| Compound | Space group | System | Functional | Remark | E_form [eV] |
|---|---|---|---|---|---|
| In₄Ga₂AsSb₅ | #156 | point defect V_In[0] (site 3 of 4), 36-atom supercell, referenced to the pure elements | r²SCAN+rVV10 | doubtful | 1.93 |
| LaZnSi | #194 | point defect V_Zn[0], 24-atom supercell, referenced to the pure elements | r²SCAN+SOC | - | 1.68 |